Cd3S2Te (P3m1), (11-20) surface, 6.4 Å film by r2SCAN+rVV10 -> ionization potential 5.84 eV
HfTi₃C₃N (R3m), Bi_Hf, 1 in 4 by r²SCAN -> lattice constant a 3.134 Å, lattice constant c 30.67 Å, mean distance from the doped site to its 6 nearest neighbours 2.383 Å, change in volume per atom 2.651 %
Pt₃TeS₅ (Cm) by r2SCAN+rVV10 (remark: doubtful: it includes the strain energy of another functional's geometry) -> formation energy -0.47 eV/atom
ordered Cd₀.₅Hg₀.₅S₀.₅Te₀.₅ (I2₁2₁2₁), V_Hg⁰, 32-atom cell, from the pure elements by r²SCAN -> formation energy 1.99 eV
Sb₂SeTe₂ (P1̄), Cl_Se (6-fold site), 1 in 6 by rVV10 -> substitution energy -0.56 eV
Ba₂SrNBi (P2/m) by HSE06 -> computed widest gap near the Fermi level 0.266 eV, computed gap between filled and empty levels 0.266 eV
Sc6RuSe2 (P-62m) by PET-OMAD-S (machine-learned potential) -> formation energy -0.88 eV/atom
ordered Hf₀.₅Ti₀.₅Se₁.₅Te₀.₅ (P2₁/m), Ta_Ti, 1 in 4 by r2SCAN+D3(BJ) -> substitution energy 1.20 eV
Rh₃NiB₂ (C2/m) by PET-OMat-S (machine-learned potential) -> bulk modulus 212 GPa
YSc₄ (I4/m) by HSE06 (remark: doubtful: it includes the strain energy of another functional's geometry) -> formation energy 0.10 eV/atom
La₂PdZn₄Ga₃ (P4̄m2) by OFR2 -> density of states within about 0.4 eV of the Fermi level 0.447 states/eV per atom
ScMn₃S₄ (Pm3̄m) by r²SCAN (remark: not the ground state) -> volume 17.6 Å³/atom
Ir5Pt (P4/mmm), (110) surface, 3.8 Å film by N12 -> computed band gap 0.00 eV
SrGeN2 (P21/c) by MS2 -> computed widest gap near the Fermi level 2.977 eV, computed gap between filled and empty levels 2.977 eV
BaPdIn (C2/m), (010) slab, 4.7 Å film by LDA -> work function 2.73 eV
NaZn₂GaO₄ (I4̄2m) by PBEsol -> volume 12.3 Å³/atom